Simulation summary

Q: What does DFT-PBEsol give for a neutral Si vacancy (next to 3 Co, 1 Ni and 6 Si) in TiCo2NiSi5 [Imm2] (36-atom cell)?
A: The electronic DOS in a window of about ±0.4 eV centered on the Fermi energy is 0.430 states/eV per atom.

Task: estimate the DFT-PBE result for a neutral native N interstitial (N$_{\mathrm{i}}$) in beta-trisilicon tetranitride (supercell of 28 atoms).
Answer: total spin moment m$_{s}$ of the cell 1 Bohr magnetons and maximum site-projected spin moment 0.740 Bohr magnetons

Task: estimate the DFT (LDA) result for the (11$\bar{2}$0) IrLi surface [P$\bar{6}$m2] (film 6.6 angstroms in thickness).
Answer: WF 3.59 eV

Q: What does DFT (LDA) give for the (001) FeSi-type SnRh surface (film 7.6 angstroms in thickness)?
A: The mean nearest-neighbour (NN) spacing is 2.611 angstrom, the film thickness measured between the outermost atomic centers is 6.017 angstrom and the shortest interatomic distance is 2.583 angstrom.